compound; system; theory; remark; optical permittivity along a; optical permittivity along b; optical permittivity along c
Zn-alloyed rock-salt MgO containing 8 Zn in place of Mg per 16 formula units; one quasi-random cell, stress-free, space group P1, pseudocubic axes a ≤ b ≤ c; LDA; the same calculation in PBEsol on the r2SCAN+rVV10 structure missed its lab check; 4.03; 4.02; 4.02
perovskite BaTiO3 with 1 Ti replaced by C in a supercell of 8 formula units; stress-free, space group R3m, pseudocubic axes a ≤ b ≤ c; PBEsol on r²SCAN+rVV10 geometries; "this method missed its lab check; functionals give different forms of the perovskite cell"; 5.36; 5.36; 5.36
(La, Sc) co-doped Ruddlesden-Popper Sr5Ti4O13 (2 La on Sr sites and 2 Sc on Ti sites per 2 formula units); lowest arrangement found, stress-free, space group P-1, the ideal Ruddlesden-Popper cell's axes a ≤ b; LDA; the same calculation in PBEsol on the r2SCAN+rVV10 structure missed its lab check; 5.48; 5.49; 5.36
TiO2 in the rutile structure with Ti partially replaced by Sc and Mo (2 and 1, respectively, in 16 formula units); lowest arrangement found, stress-free, space group Fmm2, the ideal rutile cell's axes a ≤ b; LDA; "the same calculation in PBEsol on the r2SCAN+rVV10 structure missed its lab check; the rutile cell can't hold a distortion that may lower it; functionals give different space groups"; 7.17; 7.17; 8.30
(La, Sc) co-doped Ruddlesden-Popper Sr5Ti4O13 (1 La on Sr sites and 1 Sc on Ti sites per 2 formula units); lowest arrangement found, stress-free, space group P1, the ideal Ruddlesden-Popper cell's axes a ≤ b; PBEsol; the same calculation in PBEsol on the r2SCAN+rVV10 structure missed its lab check; 5.59; 5.60; 5.45
NaTaO3 with the perovskite structure; (111) film at -2% biaxial strain, space group P21/c, pseudocubic axes a ≤ b ≤ c; PBEsol; the same calculation in PBEsol on the r2SCAN+rVV10 structure missed its lab check; 5.26; 5.25; 5.25
TiO2 in the rutile structure with Ti partially replaced by Zn and Ta (4 and 8, respectively, in 12 formula units); lowest arrangement found, stress-free, space group P42/mnm, the ideal rutile cell's axes a ≤ b; PBEsol; the same calculation in PBEsol on the r2SCAN+rVV10 structure missed its lab check; 5.52; 5.52; 5.90
anatase-phase TiO2 in which 3 Ta and 1 Li replace Ti atoms in a cell of 16 formula units; lowest arrangement found, stress-free, space group Pmm2, the ideal anatase cell's axes a ≤ b; PBEsol; the same calculation in PBEsol on the r2SCAN+rVV10 structure missed its lab check; 6.34; 6.27; 5.75
coherent, periodic (111) multilayer of perovskite-phase BaTiO3 and BaZrO3; 2 and 2 cation planes in turn, stress-free, space group P1, pseudocubic axes a ≤ b ≤ c; PBEsol; the same calculation in PBEsol on the r2SCAN+rVV10 structure missed its lab check; 5.67; 5.60; 5.59